First-principles data

Formula; Space group; System; Method; Remark; Result; expt.
orthorhombic NiTiSi; Pnma; under biaxial strain of -1% in the (001) plane; CHGNet 0.3.0 (machine-learned potential); -; "E_strain 1.104 meV per atom; average in-plane stress (tensile positive) -1.252 GPa"; -
Ru3Mo3P2; Pm; P = 4 GPa; DFT (LDA); -; DOS within ~0.2 eV of E_F 0.773 states/eV per atom; -
ordered ZrS1.5Te0.5; P3m1; -; PBE+D3(BJ); -; DOS within ~0.2 eV of E_F 0.227 states/eV per atom; -
ZnCa3F8; Cmmm; -; LDA (VWN); -; electron band mass 0.64 mₑ; -
Nb8CN7; C2/m; uniaxially strained by +0.5% along [100]; PET-OMAD-S (machine-learned potential); -; average volume per atom 10.5 A^3/atom; -
Sn2NiAu; P-6m2; -; SCAN; -; DOS within ~0.2 eV of E_F 0.363 states/eV per atom; -
RuMoSi; F-43m; -; SevenNet-l3i5 (machine-learned potential); -; lowest zone-center optical phonon frequency (negative if imaginary) 207.5 cm^-1; -
zinc-blende InSb; F-43m; +2% biaxial strain in the (111) plane, other dimensions held; PBE+D4; -; "E_strain 8.428 meV per atom; average in-plane stress (tensile positive) 1.834 GPa"; -
ordered Ca0.5Sr0.5F2; P4/nmm; -; PBE+D3(BJ); -; average volume per atom 16.2 A^3/atom; -
MoWSSe3; P3m1; under biaxial strain of -2.25% in the (0001) plane; PBE+D3(BJ); -; average volume per atom 18.5 A^3/atom; -
TaMoN2; P-3m1; +0.8% biaxial strain in the (10-10) plane; BLYP; -; average volume per atom 11.1 A^3/atom; -
Al3CuCo; P3m1; -; DFT (PBEsol); -; "a 4.040 Å; lattice parameter c 4.896 Å; calculated density 4.882 g/cm3; nearest-neighbor distance averaged over all atoms 2.410 Å"; -
AgLi3B4C4; P2/m; -; AM05; -; electron band mass 0.28 mₑ; -
MgO; F-43m; -; DFT (LDA); -; "ν_H 0.339; isotropic aggregate V_P 8.217 km/s; transverse elastic wave velocity in the polycrystal 4.053 km/s; Debye temperature Θ_D from the average sound velocity 598.9 K"; "MgO (Fm-3m): Debye temperature 946 K (limit as T approaches 0 K); MgO (rock salt, Fm-3m): Poisson's ratio 0.18 (293 K), longitudinal speed of sound 9.71 km/s (polycrystal), transverse speed of sound 6.014 km/s (300 K, Hill average of single-crystal constants, ultrasonic pulse)"
AlIn2PAs2; I-4m2; -; DFT (PBE); -; "a 4.209 Å; lattice parameter c 17.87 Å; calculated density 4.590 g/cm3; nearest-neighbor distance averaged over all atoms 2.542 Å"; -
MnMg7; Fm-3m; -; DFT (PBE); not the ground state; lowest zone-center optical phonon frequency (negative if imaginary) 106.4 cm^-1; -